DFT results

Cl on the Ni site at the (011) twin boundary in MnP-type NiSi, with 3.01 solute atoms per square nanometre by LAK + Landauer transport (remark: the same calculation in r2SCAN missed its lab check on pure metals' clean boundaries; may not be converged) -> specific resistance added to the clean boundary's 0.76 fΩ m², specific resistance 2.65 fΩ m², mean electron reflection probability 59.7 %, Landauer conductance per area 0.2253 ×10¹⁵ S/m²